Calculated properties

PBEsol predicts that the (110) surface of W2Mo3 [I4/mmm] (4.4 Å film) has a work function of 4.56 eV. PBEsol gives Fe substituting for Mn in MnAgIn2Te4 [I-42m] (1 in 4) a substitution energy of 0.26 eV. r²SCAN gives substitutional Cu on the Ag site in AgIr$_3$Sn$_4$Sr$_2$ [P-4m2] (1 in 4) a DOS within ~0.4 eV of E$_F$ of 0.573 states/eV per atom. PBEsol predicts that Cr substituting for Nb (4-fold site) in Nb5Si3 [Fmmm] (1 in 20) has a substitution energy of 0.78 eV. r²SCAN predicts that substitutional Y on the Pt site (site 2 of 3) in AlPt$_3$ [P4/mbm] (1 in 24) has a DOS within ~0.4 eV of E$_F$ of 0.424 states/eV per atom. r²SCAN gives F substituting for O (site 1 of 3) in CsNbP2O8 [C2/m] (1 in 24) an a-axis length of 8.779 Å, a lattice constant b of 5.293 Å, a unit-cell edge length c of 8.837 Å, a mean separation between the doped site and its nearest neighbour (NN) of 1.641 Å and a volume change per atom of 0.773 %. PBEsol predicts that the C$_5$Ta$_3$Zr$_2$(001) surface [I4/mmm] (11.3 Å film) has a work function of 3.09 eV. HSE06+D3 predicts that GaIn$_2$Se$_2$Te [Cm] has an average interlayer spacing of 8.704 Å.